First-principles data

* Co-Pd-Pt compound CoPd4Pt5 (P4/mmm): DFT (r2SCAN) mean Bader effective charge QB of Co 0.65 e, mean Bader effective charge QB of Pd 0.12 e, mean Bader effective charge QB of Pt -0.23 e
* CaZnSnO4 (calcium zinc tin oxide) (Imma): DFT (r2SCAN) mean Bader effective charge QB of Ca 1.58 e, mean Bader effective charge QB of Zn 1.34 e, mean Bader effective charge QB of Sn 2.52 e, mean Bader effective charge QB of O -1.36 e